{"compound": "GaAlN2", "space_group": "P3m1", "system": "+3% biaxial strain in the (0001) plane, other dimensions held", "method": "PBEsol", "static dielectric constant": 10}
{"compound": "BiTeCl", "space_group": "P63mc", "system": "+3% biaxial strain in the (0001) plane", "method": "PBE+D3(BJ)", "remark": "doubtful", "static dielectric constant": 27}
{"compound": "SnGeO4", "space_group": "P2/c", "system": "-1.2% biaxial strain in the (100) plane", "method": "PBEsol", "static dielectric constant": 14}
{"compound": "Zn3S2Se", "space_group": "P3m1", "system": "(11-20) in-plane biaxial strain of +1.2%", "method": "PBE", "remark": "doubtful", "static dielectric constant": 10}